| Crystal | Space group | System | Functional | Result |
|---|---|---|---|---|
| Ta2RhNi8 | C2/m | - | DFT (PBEsol) | near-Fermi-level density of states (DOS, window half-width ≈ 0.4 eV) 1.034 states/eV per atom |
| tetragonal MnRu2As | P4/mmm | spins up-up-down | DFT (PBEsol) | near-Fermi-level density of states (DOS, window half-width ≈ 0.4 eV) 0.720 states/eV per atom; spin polarisation of the electronic states near the Fermi level 9.18 %; highest spin moment of any atom 3.221 μB |
| trigonal Hf3TiSe5Te3 | P3m1 | +2.4% uniaxial strain along [1-100] | TASK | near-Fermi-level density of states (DOS, window half-width ≈ 0.4 eV) 0.224 states/eV per atom |
| Mn2IrCo2PdGa2 | P-4m2 | - | BEEF-vdW | near-Fermi-level density of states (DOS, window half-width ≈ 0.4 eV) 0.444 states/eV per atom; spin polarisation of the electronic states near the Fermi level 42.30 %; highest spin moment of any atom 3.315 μB |
| monoclinic Cu8Ag3 | C2/m | - | TM | near-Fermi-level density of states (DOS, window half-width ≈ 0.4 eV) 0.296 states/eV per atom |
| rhombohedral VMn3Te8 | R-3m | - | r2SCAN+rVV10 | near-Fermi-level density of states (DOS, window half-width ≈ 0.4 eV) 0.409 states/eV per atom; spin polarisation of the electronic states near the Fermi level 59.06 %; highest spin moment of any atom 3.518 μB |
| orthorhombic MnCo2Al2Ga2 | F222 | - | DFT (PBEsol) | near-Fermi-level density of states (DOS, window half-width ≈ 0.4 eV) 0.642 states/eV per atom; spin polarisation of the electronic states near the Fermi level -28.80 %; highest spin moment of any atom 1.661 μB; total energy with respect to the P4mm-ordered phase -0.623 meV atom⁻¹ |
| trigonal ZrNbC | P-3m1 | at 10 GPa | AM05 | near-Fermi-level density of states (DOS, window half-width ≈ 0.4 eV) 0.714 states/eV per atom |